First-principles data

Formula; Symmetry; Functional; Remark; Electron band mass [m0]
orthorhombic cesium gold zinc telluride CsAuZnTe2; Cmme, no. 67; DFT (PBEsol); doubtful; 0.26
trigonal Cd4S2SeTe; P3m1, no. 156; r2SCAN meta-GGA; -; 0.11